barium tin arsenide (Ba₄SnAs₄) (P4₂/nmc) by r2SCAN+rVV10 => EFG V_zz (Ba) -5.47 ×10²¹ V/m², (V_xx − V_yy)/V_zz at the Ba site 0.51, magnitude of C_Q(Ba) 31.2 MHz, highest-frequency Ba NQR line 16.3 MHz, EFG V_zz (Sn) 0.101 ×10²¹ V/m², (V_xx − V_yy)/V_zz at the Sn site 0.00